First-principles data

r2SCAN meta-GGA predicts that Ag2Zn3Ga2 (C2/m) has an unscreened Drude plasma energy of 8.07 eV, a minimum Drude plasma frequency over polarization directions of 6.07 eV, a position of the lowest plasmon resonance of 11.77 eV, a plasmonic quality factor −ε$_1$/ε$_2$ at 633 nm of 1.1, a solar-weighted absorptance of an optically thick sample of 18 % and a VLT (10 nm film) of 17 %.
r2SCAN meta-GGA predicts that AgGeS$_2$ (Pmn2$_1$) has an unscreened Drude plasma energy of 3.31 eV, a minimum Drude plasma frequency over polarization directions of 0.39 eV, a position of the lowest plasmon resonance of 17.19 eV, a solar-weighted absorptance of an optically thick sample of 65 %, a VLT (10 nm film) of 70 % and a bandwidth of hyperbolic dispersion of 0.69 eV.